Computed values

1. TaRuRhGa (I-4m2), (100) surface, 10.3 Å film: DFT (r2SCAN) mean distance to the nearest neighbour 2.626 Å, distance between the film's outermost nuclei 8.618 Å, shortest distance between two atoms 2.577 Å
2. Hf<sub>2</sub>CSb (P6<sub>3</sub>/mmc, No. 194): DFT (r2SCAN) density of states within about 0.4 eV of the Fermi level 0.415 states/eV per atom
3. La2Ni3PtGe4 (P-4m2): hybrid DFT (HSE06) density of states within about 0.4 eV of the Fermi level 0.444 states/eV per atom
4. BaOs<sub>4</sub>Sb<sub>12</sub> skutterudite, point defect V<sub>Sb</sub><sup>×</sup>, calculated in a cell of 34 atoms: vdW-DF density of states within about 0.4 eV of the Fermi level 0.553 states/eV per atom
5. ordered WS<sub>0.25</sub>Te<sub>1.75</sub> (P1, No. 1), point defect Ta<sub>W</sub> (site 1 of 4), 1/8 substitution: r2SCAN+rVV10 substitution energy -1.0 eV
6. Pb<sub>3</sub>Se<sub>2</sub>Te (110) surface (P2/m, No. 10), 7.6 Å slab: HSEsol calculated band gap 1.2 eV
7. Sr<sub>2</sub>CaBN<sub>3</sub> (P4/mmm, No. 123): HISS calculated band gap 2.1 eV
8. A15 Mo<sub>3</sub>Ge, point defect Re<sub>Ge</sub>, 1/8 substitution: DFT (r2SCAN) substitution energy 1.3 eV
9. NbW<sub>2</sub>MoSe<sub>8</sub> (niobium tungsten molybdenum selenide) (Cm, No. 8), point defect Nb<sub>W</sub><sup>×</sup> (site 2 of 2), calculated in a cell of 24 atoms: mBEEF density of states within about 0.4 eV of the Fermi level 0.422 states/eV per atom
10. SnBiSbTe<sub>4</sub>, point defect Sn<sub>Sb</sub><sup>×</sup> in a sheet, calculated in a cell of 28 atoms: BLYP (remark: doubtful) work function 4.8 eV
11. intermetallic La<sub>5</sub>Ga<sub>2</sub>Sn (I4/mcm, No. 140), point defect Ga<sub>La</sub><sup>×</sup> (14-fold site), 32-atom supercell, elemental reference states: MACE-MPA-0 (machine-learned potential) formation energy 0.4 eV
12. CaPdIn (P31m), Au substituting for Pd (next to 3 Ca and 6 In), 1 in 9: DFT (LDA) (remark: doubtful: it includes the strain energy of another functional's geometry) substitution energy 0.2 eV
13. SrCd<sub>2</sub>Ge<sub>2</sub> (strontium cadmium germanide) (I4/mmm, No. 139), point defect Ga<sub>Ge</sub>, 1/10 substitution: hybrid DFT (HSE06) density of states within about 0.4 eV of the Fermi level 0.255 states/eV per atom
14. PbCuF4 (C2/m), (100) surface, 11.7 Å film: optPBE-vdW largest spin moment on one atom 0.680 μB
15. Sc6C2Bi3 (I4/mmm), (101) surface, 13.0 Å film: hybrid DFT (HSE06) calculated band gap 0.0 eV
16. WTi<sub>2</sub>IrO<sub>8</sub> (tungsten titanium iridium oxide) (Cmm2, No. 35), point defect V<sub>Ti</sub><sup>×</sup> (site 2 of 2), 24-atom supercell, elemental reference states: optB88-vdW (remark: doubtful: it includes the strain energy of another functional's geometry) formation energy 8.4 eV